Q: What does LDA give for ordered PtSe0.5S0.5 in Fmmm (-1.5% uniaxial strain along [100])?
A: The energy relative to the unstrained cell is 1.953 meV/atom and the uniaxial stress, positive in tension is -1.982 GPa.

Task: estimate the SevenNet-0 (machine-learned potential) result for NbVW in P-3m1 (+5.4% shear strain between [0001] and [1-100]).
Answer: energy relative to the unstrained cell 6.419 meV/atom and shear stress 2.408 GPa

Task: estimate the PET-OMat-S (machine-learned potential) result for wolframite-type ScTaO4 (-2% uniaxial strain along [010]).
Answer: energy relative to the unstrained cell 2.587 meV/atom and uniaxial stress, positive in tension -3.477 GPa

Task: estimate the rVV10 result for MgBiSbF12 in P1 (+3% biaxial strain in the (001) plane).
Answer: energy relative to the unstrained cell 3.941 meV/atom and mean in-plane stress, positive in tension 1.464 GPa

Task: estimate the PET-OMat-S (machine-learned potential) result for AlB2PAs2 in Imm2 (-1% uniaxial strain along [010]).
Answer: energy relative to the unstrained cell 1.099 meV/atom and uniaxial stress, positive in tension -2.158 GPa

Task: estimate the PET-OMAD-S (machine-learned potential) result for K2AuBr2Cl2 in Cmmm (-1.5% biaxial strain in the (001) plane, other dimensions held).
Answer: energy relative to the unstrained cell 1.595 meV/atom and mean in-plane stress, positive in tension -0.592 GPa

Q: What does PET-OMat-S (machine-learned potential) give for WO3 in Pbcm (+0.75% uniaxial strain along [100]) (remark: doubtful)?
A: The energy relative to the unstrained cell is 0.828 meV/atom and the uniaxial stress, positive in tension is 1.466 GPa.

Q: What does PET-OMat-S (machine-learned potential) give for HZnOF in Pnma (+3% shear strain between [100] and [010])?
A: The energy relative to the unstrained cell is 0.771 meV/atom and the shear stress is 0.795 GPa.

Task: estimate the LDA result for zinc-blende CdSe in F-43m (+2% biaxial strain in the (110) plane).
Answer: energy relative to the unstrained cell 5.474 meV/atom and mean in-plane stress, positive in tension 1.710 GPa

Task: estimate the PBEsol result for Sr4GeTeI2 in P2/m (-3% uniaxial strain along [100]).
Answer: energy relative to the unstrained cell 3.934 meV/atom and uniaxial stress, positive in tension -1.119 GPa

Q: What does r2SCAN give for BaSr5SSe3Te2 in Cm (-0.8% uniaxial strain along [100])?
A: The energy relative to the unstrained cell is 0.538 meV/atom and the uniaxial stress, positive in tension is -0.650 GPa.

Q: What does PBEsol give for Al3NPAs in Imm2 (-2% biaxial strain in the (001) plane)?
A: The energy relative to the unstrained cell is 6.271 meV/atom and the mean in-plane stress, positive in tension is -2.937 GPa.

Q: What does rev-vdW-DF2 give for r-BN (+1% uniaxial strain along [11-20])?
A: The energy relative to the unstrained cell is 2.247 meV/atom and the uniaxial stress, positive in tension is 8.180 GPa.

Task: estimate the PET-OMat-S (machine-learned potential) result for chalcopyrite ZnSnP2 in I-42d (+0.8% uniaxial strain along [001]).
Answer: energy relative to the unstrained cell 0.355 meV/atom and uniaxial stress, positive in tension 0.589 GPa

Task: estimate the PBEsol result for beta-Be3N2 (+1.2% biaxial strain in the (0001) plane).
Answer: energy relative to the unstrained cell 3.437 meV/atom and mean in-plane stress, positive in tension 6.613 GPa

Q: What does PET-OMAD-S+D3(BJ) (machine-learned potential) give for HfZr2S2Se4 in P3m1 (+1.5% biaxial strain in the (0001) plane, other dimensions held)?
A: The energy relative to the unstrained cell is 4.391 meV/atom and the mean in-plane stress, positive in tension is 2.085 GPa.

Q: What does MACE-MPA-0 (machine-learned potential) give for Sc3ZnAl2 in P4/mmm (+3% biaxial strain in the (110) plane, other dimensions held)?
A: The energy relative to the unstrained cell is 18.64 meV/atom and the mean in-plane stress, positive in tension is 4.713 GPa.

Task: estimate the MACE-MPA-0 (machine-learned potential) result for Ba3As2P4N8O6 in P-1 (+2.4% uniaxial strain along [001], other dimensions held).
Answer: energy relative to the unstrained cell 3.924 meV/atom and uniaxial stress, positive in tension 3.622 GPa

Task: estimate the GFN1-xTB (tight binding) result for 2H-SiC (-4.5% uniaxial strain along [0001]).
Answer: energy relative to the unstrained cell 33.35 meV/atom and uniaxial stress, positive in tension -21.04 GPa

Q: What does PET-OMat-S (machine-learned potential) give for Hf2GaN in P63/mmc (+1.5% uniaxial strain along [1-100], other dimensions held)?
A: The energy relative to the unstrained cell is 2.826 meV/atom and the uniaxial stress, positive in tension is 3.821 GPa.

Task: estimate the PET-MAD-S 1.6 (machine-learned potential) result for pyrite-type SnO2 in Pa-3 (-0.5% uniaxial strain along [111]).
Answer: energy relative to the unstrained cell 0.284 meV/atom and uniaxial stress, positive in tension -1.615 GPa

Q: What does r2SCAN give for In3Al4P7 in R3m (+2.4% uniaxial strain along [1-100])?
A: The energy relative to the unstrained cell is 4.586 meV/atom and the uniaxial stress, positive in tension is 2.719 GPa.

Q: What does PBEsol give for ordered Sn0.25Si0.75 in Cm (+3% biaxial strain in the (001) plane, other dimensions held)?
A: The energy relative to the unstrained cell is 22.21 meV/atom and the mean in-plane stress, positive in tension is 4.790 GPa.

Q: What does PBEsol give for NbAsP in C2/m (+1.2% shear strain between [001] and [010])?
A: The energy relative to the unstrained cell is 0.814 meV/atom and the shear stress is 1.304 GPa.